Formula  Space group  System  Functional  Unit cell dimension a [Å]  Cell parameter along the b axis [Å]  Cell parameter along the c axis [Å]  Mean dopant-site bond length (CN = 3) [Å]  ΔV_atom/V_atom [%]
SiC  C2/m  Ga_Si center (3-fold site), on 1 of 36 sublattice sites  r2SCAN  10.15  3.090  5.606  2.042  0.245